DFT results

Q: What does HSE06 give for the (Si_{C} + H_{i}) complex in 4H-silicon carbide in P63mc (4H polytype, charge 0, spin 1/2, on the hexagonal site of C, about Cs symmetry, nucleus: H with 2 Si at 1.66 to 1.84 Å, part of the defect and with the most spin) (remark: this charge is never the stable one)?
A: The ¹H HFC A_xx (principal value of smallest magnitude) is 491 MHz, the ¹H principal hyperfine coupling constant (intermediate in magnitude) is 492 MHz and the strongest principal component of the ¹H hyperfine interaction is 500 MHz.

Task: estimate the HSE06 result for the (V_{Al} + H_{i}) complex in α-alumina (charge 0, spin 1, about C1 symmetry, nucleus: H with 1 O at 0.98 Å, part of the defect, 3.22 Å from the atom with the most spin) (remark: the ground state is unsure).
Answer: ¹H HFC A_xx (principal value of smallest magnitude) -2.06 MHz, ¹H principal hyperfine coupling constant (intermediate in magnitude) -3.83 MHz and strongest principal component of the ¹H hyperfine interaction 5.17 MHz

Q: What does HSE06 give for the (N_{O} + H_{i}) complex in alpha-quartz silica (charge +1, spin 1/2, about C1 symmetry, nucleus: H with 1 N at 1.03 Å, part of the defect, 1.03 Å from the atom with the most spin)?
A: The ¹H HFC A_xx (principal value of smallest magnitude) is -2.16 MHz, the ¹H principal hyperfine coupling constant (intermediate in magnitude) is -66.8 MHz and the strongest principal component of the ¹H hyperfine interaction is -107 MHz.

Task: estimate the HSE06 result for the (H_{i} + O_{i}) complex in zinc blende SiGe (an ordered alloy, charge 0, spin 1/2, about Cs symmetry, nucleus: H with 1 Si at 1.52 Å, part of the defect, 4.59 Å from the atom with the most spin) (remark: this charge is never the stable one).
Answer: ¹H HFC A_xx (principal value of smallest magnitude) -0.31 MHz, ¹H principal hyperfine coupling constant (intermediate in magnitude) 0.79 MHz and strongest principal component of the ¹H hyperfine interaction 2.11 MHz

Q: What does HSE06 give for the (Fe_{i} + H_{i}) complex in diamond cubic silicon in Fd-3m (charge +1, spin 1, about Cs symmetry, nucleus: H with 2 Si at 1.64 to 1.72 Å, part of the defect, 3.09 Å from the atom with the most spin)?
A: The ¹H HFC A_xx (principal value of smallest magnitude) is -78.5 MHz, the ¹H principal hyperfine coupling constant (intermediate in magnitude) is -87.2 MHz and the strongest principal component of the ¹H hyperfine interaction is -88.3 MHz.

Task: estimate the HSE06 result for the (H_{i} + H_{i}) complex in monoclinic zirconia (charge +1, spin 1/2, about C1 symmetry, nucleus: H with 1 O at 0.98 Å and 1 Zr at 2.39 Å, part of the defect, 2.39 Å from the atom with the most spin) (remark: this charge is never the stable one).
Answer: ¹H HFC A_xx (principal value of smallest magnitude) 3.85 MHz, ¹H principal hyperfine coupling constant (intermediate in magnitude) 4.75 MHz and strongest principal component of the ¹H hyperfine interaction 11.3 MHz

Task: estimate the HSE06 result for the (V_{Al} + H_{i}) complex in wurtzite aluminum nitride (charge +1, spin 3/2, about Cs symmetry, nucleus: H with 1 N at 1.02 Å, part of the defect, 2.61 Å from the atom with the most spin) (remark: a state with opposed spins is lower; the ground state is unsure).
Answer: ¹H HFC A_xx (principal value of smallest magnitude) -1.78 MHz, ¹H principal hyperfine coupling constant (intermediate in magnitude) -1.85 MHz and strongest principal component of the ¹H hyperfine interaction 4.05 MHz

Task: estimate the HSE06 result for a vacancy of Mg next to interstitial H in MgO in Fm-3m (charge 0, spin 1/2, about C4v symmetry, nucleus: H with 1 O at 0.98 Å, part of the defect, 3.13 Å from the atom with the most spin) (remark: HSE06, which gave the structure, may spread the hole too far).
Answer: ¹H HFC A_xx (principal value of smallest magnitude) -2.03 MHz, ¹H principal hyperfine coupling constant (intermediate in magnitude) -2.03 MHz and strongest principal component of the ¹H hyperfine interaction 4.20 MHz

Q: What does HSE06 give for the (V_{N} + H_{i}) complex in sinoite (disilicon dinitride oxide) (charge +1, spin 1/2, about C1 symmetry, nucleus: H with 1 Si at 1.55 Å, part of the defect, 2.35 Å from the atom with the most spin) (remark: this charge is never the stable one)?
A: The ¹H HFC A_xx (principal value of smallest magnitude) is 71.1 MHz, the ¹H principal hyperfine coupling constant (intermediate in magnitude) is 72.7 MHz and the strongest principal component of the ¹H hyperfine interaction is 136 MHz.

Task: estimate the HSE06 result for H_{i} in monoclinic hafnium oxide (charge 0, spin 1/2, about C1 symmetry, nucleus: H with 1 O at 1.80 Å and 2 Hf at 2.13 to 2.50 Å, part of the defect and with the most spin) (remark: this charge is never the stable one).
Answer: ¹H HFC A_xx (principal value of smallest magnitude) 1113 MHz, ¹H principal hyperfine coupling constant (intermediate in magnitude) 1121 MHz and strongest principal component of the ¹H hyperfine interaction 1136 MHz

Task: estimate the HSE06 result for the (V_{N} + H_{i}) complex in alpha-gallium nitride (charge +1, spin 1/2, about Cs symmetry, nucleus: H with 2 Ga at 1.79 Å, part of the defect, 2.5 Å from the atom with the most spin) (remark: this charge is never the stable one).
Answer: ¹H HFC A_xx (principal value of smallest magnitude) 109 MHz, ¹H principal hyperfine coupling constant (intermediate in magnitude) 112 MHz and strongest principal component of the ¹H hyperfine interaction 130 MHz

Q: What does HSE06 give for the (N_{O} + H_{i}) complex in monoclinic gallium oxide (charge +1, spin 1/2, on the O site with 3 Ga at a mean 1.87 Å, about C1 symmetry, nucleus: H with 1 O at 1.05 Å, part of the defect, 3.29 Å from the atom with the most spin) (remark: this charge is never the stable one)?
A: The ¹H HFC A_xx (principal value of smallest magnitude) is -1.90 MHz, the ¹H principal hyperfine coupling constant (intermediate in magnitude) is -1.91 MHz and the strongest principal component of the ¹H hyperfine interaction is 3.96 MHz.